α-cristobalite SiO2(101) with 4.9 single silanols per nm², band of the Si-O stretch of O bonded to In and Si (one mode per cell) at the reacting site after the step O-SiMe3* + InMe3 → O-InMe2* + SiMe4 (earlier: SiMe3(NMe2) binds at O-H and loses NMe2 as HNMe2), 1.6 nm² cell by rev-vdW-DF2 (remark: not checked against measurements; the product may have lower forms) -> infrared intensity (per cell, field normal to the surface) 160 km/mol
β-Si3N4(0001) (NH2: 6.0 nm⁻², NH: 6.0 nm⁻²), band of the Si-N stretch of NH2 bonded to Si (one mode per cell) at the reacting site after the step N-H* + SiH3(NiPr2) → N-SiH3* + HNiPr2, 1.5 nm² cell by DFT (PBEsol) (remark: not checked against measurements; the product may have lower forms; rough, from few k-points) -> infrared intensity (per cell, summed over both in-plane directions) 79 km/mol